Calculated properties

- ruthenium aluminum boride (Ru4Al3B2) in P4/mmm, tetragonal, crystal structure from r2SCAN: HSE06 + Boltzmann transport with a constant mean free path (remark: the same calculation in r2SCAN missed its lab check; the mean Hall coefficient's sign depends on the scattering that is assumed; so anisotropic that a polycrystal's value can lie far from the mean) apparent carrier density from the size of the mean Hall coefficient at 295 K 1.62 ×10²² cm⁻³, Hall mobility at 295 K per nm of mean free path 1.41 cm²/(V s)